Computed values

crystal & system & theory & remark & result \\
\hline
clean monoclinic HfO2(-111) surface & band of the Si-O stretch of O bonded to two Hf and Si (mixed with the skeletal bend at Si bonded to three C and O; one mode per cell) at the reacting site after the step SiMe3(NMe2) → SiMe3* + NMe2*, supercell cross-section 1.3 nm² & r2SCAN+rVV10 & the product may have lower forms & bond length averaged over the stretching bonds 1.659 Å; k∥ (Cartesian, interatomic, along the bond) 20.9 eV/Å²; relative contribution of the named vibration to the band 52 % \\
hydroxylated (101) face of α-cristobalite SiO2 with 4.9 OH nm⁻² present as single silanols & band of the O-H stretch of hydrogen-bonded OH bonded to Si (one mode per cell) at the reacting site after the step O-H* + Hf(NEtMe)4 → O-Hf(NEtMe)3* + HNEtMe, supercell cross-section 1.6 nm² & r2SCAN+rVV10 & the product may have lower forms & bond length averaged over the stretching bonds 1.020 Å; k∥ (Cartesian, interatomic, along the bond) 26.2 eV/Å²; d(H···N) 1.72 Å \\
otherwise H-covered Si(110) & band of the Si-H stretch of SiH bonded to three Si (mixed with the Ge-H stretch of GeH3 bonded to Si; 2 modes per cell) at the reacting site before the step GeH3* → GeH* + H2(g) (at two bonded surface atoms (Si-GeH3 and Si-H)), 1.3 nm² cell & r2SCAN+rVV10 & - & bond length averaged over the stretching bonds 1.492 Å; k∥ (Cartesian, interatomic, along the bond) 16.0 eV/Å²; relative contribution of the named vibration to the band 75 % \\
β-Si3N4(0001) with 6.0 NH2 and 6.0 NH per nm² & band of the N-H stretch of weakly hydrogen-bonded NH bonded to two Si (9 modes per cell), 1.5 nm² cell & r2SCAN+rVV10 & - & bond length averaged over the stretching bonds 1.021 Å; k∥ (Cartesian, interatomic, along the bond) 38.1 eV/Å²; d(H···N) 2.24 Å \\